Simulation summary

LAK + Landauer transport run on the Σ17 (334)[1-10] symmetric tilt grain boundary in bcc Ta (remark: the same calculation in r2SCAN missed its lab check; may include another fault beside the boundary; a lower structure may exist) finished: AR = 0.714 fΩ m², mean electron reflectivity = 53.8 %, Landauer–Büttiker conductance per unit area = 0.7537 ×10¹⁵ S/m²
r²SCAN-D4//ωB97X-D3(BJ) run on intermediate of the gas-phase ligand exchange IrCp(CO)2 + AlH3 → IrH(CO)2 + AlH2Cp, singlet, with both the old and the new bonds (remark: not checked against measurements) finished: ΔH_298 with respect to the isolated reactants = -76.9 kJ mol⁻¹
RPBE//rev-vdW-DF2 run on reaction Ti(Cp)* → Ti(cyclo[CCHCHCHCH])* + H* on Si/Ti-terminated C54-TiSi2(131) (axes a < b < c) (remark: this method puts whole depositions too far uphill) finished: ΔEr (each adsorbed species calculated separately) = 0.66 eV
dielectric-dependent range-separated hybrid r²SCAN run on N on Te's site beside a vacancy of Te in the same plane in free-standing monolayer 2H-MoTe2 finished: q_max (stable charge states) = 1 e, smallest stable q (signed) = -1 e
PBE0-D3(BJ)//ωB97X-D3(BJ) run on gas-phase dissociative ionization e⁻ + Si(SiMe3)F2 → SiF2 + SiMe3⁺ + 2 e⁻ (remark: not checked against measurements) finished: thermochemical onset at 0 K = 7.79 eV
r2SCAN meta-GGA run on In-Ga-O in the amorphous phase (In:Ga at. ratio 1:5), O atom (bonded to 3 Ga; 2.45 Å from the defect) at an O vacancy (charge 0; the missing O was bonded to 2 In and 2 Ga; nearest metals In at 2.0 Å, In at 2.0 Å, Ga at 2.1 Å, Ga at 2.5 Å and Ga at 3.1 Å) (remark: such values missed their lab check; a learned potential made the glass) finished: C_Q(¹⁷O) = 6.47 MHz, EFG asymmetry parameter η = 0.36
HSE06 on r²SCAN+rVV10 geometries run on polar orthorhombic (Pca21) HfO2 with Si on 6.25% of the cation sites, (111) film at 0% biaxial strain, one quasi-random Hf30Si2O64 cell, lowest unconstrained path found for polarization reversal in 32 formula units finished: calculated electronic band gap (at the transition state) = 6.0 eV
r2SCAN meta-GGA run on anatase TiO2, H_i defect, charge +1, Cs symmetry, local vibrational mode: the highest of 2, mainly a stretch of O-H finished: ν_anh(0→1) of the uncoupled mode = 3389 cm^-1, first overtone ν02 (anharmonic) = 6587 cm^-1, anharmonic fundamental ν01 after H → D isotopic substitution = 2502 cm^-1, anharmonic H/D frequency ratio = 1.355, relative anharmonic shift from the harmonic wavenumber = -5.1 %
harmonic transition-state theory on optB88-vdW//rev-vdW-DF2 run on elementary step MoCl3* → MoCl2* + Cl* on Si-terminated MoSi2(10-11) (hexagonal phase) (remark: the same calculation in rev-vdW-DF2 missed its lab check on barriers; a bond is so stretched that an adsorbate may be little more than its pieces; no saddle, as the path falls straight to the products) finished: log₁₀(k_−1/s⁻¹), reverse step, per site with θ = 1 for each reacting adsorbate, T = 300 °C = 5.6
r²SCAN+rVV10 on rescaled rev-vdW-DF2 geometries run on nitrogen interstitial in the subsurface region of Rh(100), 1.7 N atoms/nm², most stable site up to 2.15 Å deep (remark: the same calculation in rev-vdW-DF2 missed its lab check on pure metals) finished: energy of absorption per N atom from NH3 gas with release of 3/2 H2 gas (negative if exothermic) = 1.92 eV, energy relative to the N adatom = 1.61 eV
r2SCAN meta-GGA run on In-Ga-O in the amorphous phase (In:Ga at. ratio 1:1), O atom (neighbours Ga at 2.01 Å (which has 5 O), In at 2.19 Å (5 O), In at 2.21 Å (6 O), Ga at 2.31 Å (4 O); 2.3 Å from the defect) at an O vacancy holding one H (charge +1; as H on metal; the missing O was bonded to 3 In and 1 Ga; nearest metals Ga at 1.8 Å, In at 2.3 Å, In at 2.4 Å, Ga at 3.2 Å and In at 3.3 Å) (remark: not checked against measurements; a learned potential made the glass; without the cell's charged background, about 0.2 eV higher per unit of positive charge; with the core hole its sign may differ) finished: initial-state O 1s core-level binding energy shift relative to the O average in the defect-free film = 0.17 eV, initial-state O 1s core-level shift (CLS) from the same atom's binding energy in the pristine structure = 0.34 eV
LAK run on LaI (P63/mmc), r2SCAN structure (remark: the structure isn't fully relaxed; without dispersion, so weakly bound layers or chains may lie too far apart) finished: ballistic conductance per unit area across the (0001) plane = 0.109 ×10¹⁵ S/m², ballistic conductance per unit area across the (10-10) plane = 0.239 ×10¹⁵ S/m², ballistic conductance per unit area across the (11-20) plane = 0.243 ×10¹⁵ S/m², ballistic conductance per unit area across the (10-11) plane = 0.229 ×10¹⁵ S/m²